Calculated properties

3C-SiC (F-43m), interstitial Au by HSE06 -> distance from the Au atom to its nearest neighbour, C (charge +1) 2.05 Å
C (carbon) (#227), substitutional Au by r2SCAN (remark: this charge state isn't settled) -> distance from the Au atom to its nearest neighbour, C (charge +1) 1.88 Å, displacement of the Au atom from the lattice site (charge +1) 0.04 Å